| Formula | Symmetry | Theory | Result |
|---|---|---|---|
| C$_{12}$H$_{28}$N$_{4}$O$_{2}$P$_{2}$ | P$\bar{1}$, no. 2 | r2SCAN+rVV10 | modulus of elasticity in shear 6.2 GPa; Young's modulus (Y) 15.7 GPa; Poisson ratio 0.26; mass per unit volume 1.32 g/cm³; modulus of hydrostatic compression 10.2 GPa; Ranganathan–Ostoja-Starzewski anisotropy index 1.4 |
| CsRb3Mg2Pb2 | Pm | r2SCAN shifted to the HSE06 gap + spin-orbit coupling | refractive index n (λ → ∞) 3.65; ε$_{∞}$ 13.3; 589 nm refractive index 2.60; static electronic birefringence 0.736; birefringence value (Δn) at λ = 589 nm 0.830; direct optical absorption onset E$_{onset}$ at 1 μm⁻¹ 0.49 eV |
| CaAg2Au4Ga | R-3m | r²SCAN | Ca 3d contribution to N(E$_{F}$) in states per eV per Ca atom 0.29; Ag 4d contribution to N(E$_{F}$) in states per eV per Ag atom 0.039; Au 5d contribution to N(E$_{F}$) in states per eV per Au atom 0.060; Ga 4s contribution to N(E$_{F}$) in states per eV per Ga atom 0.12; Ga 4p contribution to N(E$_{F}$) in states per eV per Ga atom 0.32 |
| Sr$_{2}$PtAlO$_{6}$ | R$\bar{3}$m, no. 166 | r²SCAN | average volume per atom 12.2 A^3/atom |
| C$_{7}$H$_{11}$N$_{3}$O$_{3}$ | P$\bar{1}$, no. 2 | r2SCAN+rVV10 | m$_{h}$* (3° from a) 4.5 m_e; hole effective mass m$_{h}$* at 5° from the b* axis 5.1 m_e |
| Cm(IO3)3 | P21/c | r²SCAN | ΔE$_{hull}$ 7 meV atom⁻¹; cohesive energy (E$_{coh}$) 3.55 eV per atom; mass per unit volume 6.16 g/cm³; total magnetic moment 0.00 μB per formula unit; SOC-corrected formation energy -0.978 eV per atom |
| Li$_{4}$Ce$_{3}$PaSe$_{8}$ | R$\bar{3}$m, no. 166 | r²SCAN | formation enthalpy -1.81 eV per atom |
| LaYO$_{3}$ | C2, no. 5 | HSE | theoretical smallest direct gap 5.00 eV; theoretical E$_{g}$ (with SOC) 4.83 eV |
| VNi$_{12}$Zn$_{3}$ | P4/mmm, no. 123 | r²SCAN | net spin moment 0.24 μ_B/atom |
| CsCaHCl$_{2}$ | P4/mmm, no. 123 | r2SCAN+rVV10 | electron effective mass 0.71 m_e |
| Eu$_{3}$MgTa$_{2}$O$_{9}$ | P$\bar{3}$m1, no. 164 | r²SCAN | theoretical smallest direct gap 0.25 eV; theoretical E$_{g}$ (with SOC) 0.00 eV |
| Na$_{2}$Au$_{2}$SeS | Amm2, no. 38 | r²SCAN | electron effective mass 0.51 m_e |